Calculated properties

1. orthorhombic magnesium mercury beryllium sulfide (MgHgBeS3) in Imm2, -1.5% (001) biaxial strain: DFT (LDA) calculated band gap 1.5 eV
2. tetragonal potassium oxide (KO8) in I4mm: DFT-PBEsol formation enthalpy -0.4 eV per atom
3. orthorhombic InGaBP3 in Imm2, at the lattice parameters of InGaBAs3: DFT-r2SCAN avg. NN distance r_NN 2.342 angstrom, mean first-shell distance ⟨R⟩ for the P site 2.370 angstrom
4. cubic Ba-Sr-Au-Bi compound BaSrAuBi in F-43m: EV93 CBM effective mass 0.15 m₀
5. Cs3RbN6Br2 in P4, on the lattice of Cs3RbN6I2: DFT-HSE06 calculated band gap 5.0 eV
6. orthorhombic Nb-Co-Ni compound Nb2Co3Ni3 in C222: PBEsol+SOC average DOS within approximately ±0.4 eV of the Fermi level 1.044 states/eV per atom, largest local magnetic moment (spin contribution) 0.960 Bohr magnetons, largest orbital moment magnitude on any atom 0.052 Bohr magnetons
7. tetragonal CrP (chromium monophosphide) in I41md, at the lattice parameters of VP: LDA (VWN) calculated band gap 0.0 eV
8. tetragonal aluminum silicide (Al2Si) in P4/nmm, at the lattice parameters of Mg2Si: DFT-HSE06 average DOS within approximately ±0.2 eV of the Fermi level 0.389 states/eV per atom
9. cubic ordered RbTa0.75Nb0.25O3 in Im-3m: DFT-PBEsol (remark: doubtful) hole eff. mass (directional harmonic avg.) 1.417 m₀
10. rhombohedral scandium zirconium nitride (Sc2ZrN2) in R-3m: r2SCAN+rVV10 (remark: doubtful: it includes the strain energy of another functional's geometry) formation enthalpy -1.8 eV per atom
11. rhombohedral ordered In0.25Ga0.5Al0.25As in R3m: HISS+SOC volume per atom 24 A^3/atom
12. monoclinic zirconium titanium tin sulfide (ZrTi2SnS8) in P2/m: DFT-r2SCAN (remark: doubtful: it includes the strain energy of another functional's geometry) formation enthalpy -1.3 eV per atom
13. monoclinic ordered LaTa0.5Nb0.5O4 in Cm: SevenNet-0 (machine-learned potential) formation enthalpy -3.2 eV per atom
14. orthorhombic Zr-Pt compound ZrPt in Pmma, at the lattice parameters of TiPt: DFT-r2SCAN lowest optical phonon frequency at Γ (imaginary shown as negative) 77.70 cm⁻¹
15. tetragonal RbCs2TeH in P4/mmm: DD-r2SCANH calculated band gap 3.5 eV
16. rhombohedral magnesium aluminum tin oxide (MgAl2SnO6) in R3: DFT-r2SCAN a-axis lattice constant 5.011 angstrom, unit cell dimension c 13.39 angstrom, theoretical density 5.010 g/cc, avg. NN distance r_NN 1.902 angstrom, smallest first-neighbour distance of magnesium 2.033 angstrom, longest Mg bond length in the first coordination shell 2.141 angstrom
17. hexagonal barium palladium gold phosphide (Ba2PdAuP2) in P-6m2, at p = 6 GPa: DFT-HSE06 (remark: without LO-TO splitting) highest-frequency Γ mode without LO–TO splitting 283 cm⁻¹
18. tetragonal BaMgAg2Te2F2 in P4mm: DFT-r2SCAN volume per atom 22 A^3/atom
19. K3TlF4 in Pm-3m: PET-MAD-S 1.6 (machine-learned potential) VRH shear modulus G 17.12 GPa, Hill Young's modulus E_H 44.17 GPa, maximum zone-centre vibrational frequency of the computational cell 187.8 cm⁻¹, Voigt-Reuss-Hill Poisson ratio ν_VRH 0.290, longitudinal acoustic velocity (polycrystalline average) 3.713 km s⁻¹, polycrystalline transverse sound velocity 2.020 km s⁻¹
20. CaCd3O4 in Pmmm: DFT-PBEsol formation enthalpy -1.6 eV per atom
21. tetragonal Ti-Mo-Cu compound Ti2MoCu in P4/mmm: DFT-PBEsol average DOS within approximately ±0.2 eV of the Fermi level 0.965 states/eV per atom, mean Fermi speed 3.233 10⁵ m/s, VRH shear modulus G 47.46 GPa, Hill Young's modulus E_H 129.4 GPa, single-crystal elastic constant C11 245.2 GPa, single-crystal elastic constant C12 140.3 GPa
22. orthorhombic ordered Mg0.8Zn0.2S0.4Se0.6 in Imm2: r2SCAN+D4 volume per atom 24 A^3/atom
23. cubic ordered Ba0.75Ca0.25Se in Pm-3m: PET-OMAD-S (machine-learned potential) volume per atom 33 A^3/atom
24. orthorhombic titanium gallium silicide (TiGaSi) in Cmcm, +1.2% (001) biaxial strain: DFT-r2SCAN volume per atom 15 A^3/atom
25. ScPt2Zn in I4/mmm: DFT-HSE06 lowest optical phonon frequency at Γ (imaginary shown as negative) 100.8 cm⁻¹
26. Sb4SSeTe4 in Pm: r2SCAN+D3(BJ) a-axis lattice constant 7.258 angstrom, unit cell dimension b 4.178 angstrom, unit cell dimension c 10.25 angstrom, theoretical density 6.084 g/cc, avg. NN distance r_NN 2.858 angstrom, lattice angle β of the conventional cell 103.3 deg
27. Na2InYIBr5 in P1, on the lattice of Na2InSbIBr5: DFT (LDA) calculated smallest valence-to-conduction band gap at the same k-point 3.037 eV
28. MoPd3 in I4/mmm: EAM (force field) single-crystal elastic constant C44 55.24 GPa, Voigt-Reuss-Hill Poisson ratio ν_VRH 0.401, longitudinal acoustic velocity (polycrystalline average) 4.140 km s⁻¹, polycrystalline transverse sound velocity 1.685 km s⁻¹, Debye temperature Θ_D from the average sound velocity 227.5 K
29. AgCuCdSiSe4 in I-4, on the lattice of AgCuZnSiSe4: DFT-HSE06 calculated smallest valence-to-conduction band gap at the same k-point 1.665 eV
30. cubic ordered VW0.5Mo0.5 in Fm-3m, at the lattice parameters of Ta2WMo: DFT-HSE06 (remark: without LO-TO splitting) highest-frequency Γ mode without LO–TO splitting 221 cm⁻¹
31. trigonal PtSi4C4Sn in P3m1, +1% (11-20) biaxial strain: DFT-HSE06 calculated band gap 0.0 eV
32. hexagonal Ti-Ag-Ga compound Ti6AgGa in P-6m2: DFT-r2SCAN volume per atom 17 A^3/atom